Simulation summary

InGaZnO4 quenched into the amorphous state at 270 K ps⁻¹, O atom (of a hydroxyl; neighbours Zn at 2.04 Å (which has 4 O), Zn at 2.08 Å (4 O), Ga at 2.17 Å (3 O); H at 0.979 Å; 0.98 Å from the defect) at interstitial H (charge -1; as a hydroxyl; nearest metals Zn at 2.4 Å, Zn at 2.5 Å, Ga at 2.5 Å, Zn at 2.9 Å and Zn at 3.1 Å)
functional: r²SCAN
remark: not checked against measurements; a learned potential made the glass; metals trap two of the electrons, and in HSE06 such forms are almost never as stable as charge +1; without the cell's charged background, about 0.2 eV higher per unit of positive charge; with the core hole its sign may differ
initial-state O 1s binding-energy shift (relative to its element's mean in the defect-free film): 1.06 eV
initial-state O 1s binding-energy shift (relative to the same atom without the defect): 1.59 eV